Simulation summary

Formula, Space group, System, Method, Bulk modulus [GPa], experimental value
InBN₂, #115, -, PBEsol, 220, -
α-CsCl, #221, at a pressure of 3 GPa, PET-OMAD-S (machine-learned potential), 33, "CsCl (CsCl type, Pm-3m) at ambient pressure: bulk modulus 18.2 GPa (300 K, adiabatic)"